| formula | case | method | remark | result |
|---|---|---|---|---|
| clean Ru(0001) | O atom (in C4H10AlO; bonded to C and Al, and to Ru of the surface) of reacted AlMe2(OiPr) (split into C4H10AlO (on Ru) and CH3 (on Ru)), adsorbed at an areal density of 0.99/nm² | r2SCAN+rVV10 | other products may be lower | d(O–C) 1.43 Å; d(O–Al) 1.80 Å; d(O–Ru_surf) 2.16 Å; z − z(top heavy atom of the adsorbate-free surface) 2.2 Å |
| slab model of the orthorhombic Pca21 HfO2 (101) surface (free-standing, 8 cation layers) | polar axis along c, N substituted for O on the positive face and F for O on the negative face, 1 of each per 36 Å² cell | one-shot HSE06 on r2SCAN+rVV10 orbitals and geometries | not checked against measurements; the k-mesh can miss a band edge | E_ea relative to the bulk conduction-band edge (positively polarised face) 1.46 eV; bulk-based EA of the negatively polarized surface 2.19 eV |